crystal; system; theory; remark; result
alpha-cristobalite SiO2 (101) surface carrying 4.9 × 10¹⁴ single silanols/cm²; "band of the Si-O stretch of OH bonded to Si (mixed with the motion of the slab's own bonds; one mode per cell) at the reacting site before the step O-HfCl3* + H → O-HfCl2* + HCl (earlier: HfCl4 binds at O-H and loses Cl as HCl), cell covering 1.6 square nanometres"; r²SCAN+rVV10; -; "mean length of the bonds involved in the stretch 1.634 angstrom; Cartesian interatomic force constant along the bond 25.3 eV/Å²; fraction of the band's vibrational character from the assigned motion 73 %"
β-Si3N4(0001) with surface densities of 6.0 nm⁻² for NH2 and 6.0 nm⁻² for NH; band of the symmetric N-H stretch of weakly hydrogen-bonded NH2 bonded to Si (one mode per cell) at the reacting site after the step N-H* + N-HfCl3* → (N)2HfCl2* + HCl (earlier: HfCl4 binds at N-H and loses Cl as HCl), cell covering 1.5 square nanometres; r²SCAN+rVV10; the product may have lower forms; "mean length of the bonds involved in the stretch 1.008 angstrom; Cartesian interatomic force constant along the bond 42.7 eV/Å²; H-bond length, H to Cl or N 2.40 angstrom"